When GaCaLi₂ (#225) is calculated with PBEsol, the crystal density is 2.66 g/cm3 and the DOS(EF) is 0.74 per eV per atom.

When rock salt SnAs is calculated with r2SCAN+rVV10, the magnetization M is 0.00 μB/atom.

When Pb₂SeI₂ (#166) is calculated with HSE06, the calculated smallest direct gap is 1.86 eV.

When Sr2ZnO2Cl2 (I4/mmm) is calculated with r2SCAN+rVV10, the VB1–VB2 splitting at the VBM is 1.60 eV, the smallest splitting between the lowest and next conduction bands near the conduction band minimum is 0.74 eV, the minimum splitting between the top two valence bands near the VBM is 1.55 eV, the magnitude of the exchange splitting of the conduction band edge is 0.00 eV, the depth of the highest opposite-spin valence state below the valence band maximum is 0.00 eV and the mean effective mass m* of the heavier charge carrier is 0.73 m_0.